{"formula": "gaseous Sr(allyl)2", "case": "name: bis(allyl)strontium", "xc": "G0W0@ωB97X-D3(BJ)//ωB97X-D3(BJ)", "remark": "not checked against measurements", "binding energy of occupied level 8 (counted from the highest, with levels of like energy grouped) [eV]": 18.1, "binding energy of occupied level 9 (counted from the highest, with levels of like energy grouped) [eV]": 21.0, "binding energy of occupied level 10 (counted from the highest, with levels of like energy grouped) [eV]": 24.4}
{"formula": "gaseous Sb(vinyl)3", "case": "name: trivinylantimony", "xc": "G0W0@ωB97X-D3(BJ)//ωB97X-D3(BJ)", "remark": "not checked against measurements", "binding energy of occupied level 8 (counted from the highest, with levels of like energy grouped) [eV]": 15.1, "binding energy of occupied level 9 (counted from the highest, with levels of like energy grouped) [eV]": 15.6, "binding energy of occupied level 10 (counted from the highest, with levels of like energy grouped) [eV]": 17.0, "binding energy of occupied level 11 (counted from the highest, with levels of like energy grouped) [eV]": 18.7, "binding energy of occupied level 12 (counted from the highest, with levels of like energy grouped) [eV]": 19.6, "binding energy of occupied level 13 (counted from the highest, with levels of like energy grouped) [eV]": 23.9}
{"formula": "gaseous InCl(NH3)", "case": "name: amminechloroindium", "xc": "G0W0@ωB97X-D3(BJ)//ωB97X-D3(BJ)", "remark": "not checked against measurements", "binding energy of occupied level 8 (counted from the highest, with levels of like energy grouped) [eV]": 24.2, "binding energy of occupied level 9 (counted from the highest, with levels of like energy grouped) [eV]": 28.4}
{"formula": "gaseous SbO(OH)", "case": "name: hydroxooxoantimony", "xc": "G0W0@ωB97X-D3(BJ)//ωB97X-D3(BJ)", "remark": "not checked against measurements", "binding energy of occupied level 8 (counted from the highest, with levels of like energy grouped) [eV]": 27.8, "binding energy of occupied level 9 (counted from the highest, with levels of like energy grouped) [eV]": 31.0}
{"formula": "gaseous SbH2(OiPr)", "case": "name: dihydrido(isopropoxo)antimony", "xc": "G0W0@ωB97X-D3(BJ)//ωB97X-D3(BJ)", "remark": "not checked against measurements", "binding energy of occupied level 8 (counted from the highest, with levels of like energy grouped) [eV]": 13.8, "binding energy of occupied level 9 (counted from the highest, with levels of like energy grouped) [eV]": 14.8, "binding energy of occupied level 10 (counted from the highest, with levels of like energy grouped) [eV]": 15.4, "binding energy of occupied level 11 (counted from the highest, with levels of like energy grouped) [eV]": 15.9, "binding energy of occupied level 12 (counted from the highest, with levels of like energy grouped) [eV]": 18.6, "binding energy of occupied level 13 (counted from the highest, with levels of like energy grouped) [eV]": 19.3}
{"formula": "gaseous InMe2(StBu)", "case": "name: (tert-butanethiolato)dimethylindium", "xc": "G0W0@ωB97X-D3(BJ)//ωB97X-D3(BJ)", "remark": "not checked against measurements", "binding energy of occupied level 8 (counted from the highest, with levels of like energy grouped) [eV]": 13.8, "binding energy of occupied level 9 (counted from the highest, with levels of like energy grouped) [eV]": 14.1, "binding energy of occupied level 10 (counted from the highest, with levels of like energy grouped) [eV]": 15.3, "binding energy of occupied level 11 (counted from the highest, with levels of like energy grouped) [eV]": 17.6, "binding energy of occupied level 12 (counted from the highest, with levels of like energy grouped) [eV]": 21.2, "binding energy of occupied level 13 (counted from the highest, with levels of like energy grouped) [eV]": 21.5}
{"formula": "gaseous AlH2(iBu)", "case": "name: dihydrido(isobutyl)aluminium", "xc": "G0W0@ωB97X-D3(BJ)//ωB97X-D3(BJ)", "remark": "not checked against measurements", "binding energy of occupied level 8 (counted from the highest, with levels of like energy grouped) [eV]": 15.0, "binding energy of occupied level 9 (counted from the highest, with levels of like energy grouped) [eV]": 16.0, "binding energy of occupied level 10 (counted from the highest, with levels of like energy grouped) [eV]": 18.6, "binding energy of occupied level 11 (counted from the highest, with levels of like energy grouped) [eV]": 21.7, "binding energy of occupied level 12 (counted from the highest, with levels of like energy grouped) [eV]": 22.4, "binding energy of occupied level 13 (counted from the highest, with levels of like energy grouped) [eV]": 25.3}
{"formula": "gaseous ZnCl(hfac)", "case": "name: chloro(hexafluoroacetylacetonato)zinc", "xc": "G0W0@ωB97X-D3(BJ)//ωB97X-D3(BJ)", "remark": "not checked against measurements", "binding energy of occupied level 8 (counted from the highest, with levels of like energy grouped) [eV]": 15.4, "binding energy of occupied level 9 (counted from the highest, with levels of like energy grouped) [eV]": 15.5, "binding energy of occupied level 10 (counted from the highest, with levels of like energy grouped) [eV]": 15.9, "binding energy of occupied level 11 (counted from the highest, with levels of like energy grouped) [eV]": 15.9, "binding energy of occupied level 12 (counted from the highest, with levels of like energy grouped) [eV]": 16.5, "binding energy of occupied level 13 (counted from the highest, with levels of like energy grouped) [eV]": 16.6}
{"formula": "gaseous GaCl2(StBu)", "case": "name: (tert-butanethiolato)dichlorogallium", "xc": "G0W0@ωB97X-D3(BJ)//ωB97X-D3(BJ)", "remark": "not checked against measurements", "binding energy of occupied level 8 (counted from the highest, with levels of like energy grouped) [eV]": 12.6, "binding energy of occupied level 9 (counted from the highest, with levels of like energy grouped) [eV]": 13.1, "binding energy of occupied level 10 (counted from the highest, with levels of like energy grouped) [eV]": 13.7, "binding energy of occupied level 11 (counted from the highest, with levels of like energy grouped) [eV]": 14.4, "binding energy of occupied level 12 (counted from the highest, with levels of like energy grouped) [eV]": 15.2, "binding energy of occupied level 13 (counted from the highest, with levels of like energy grouped) [eV]": 15.7}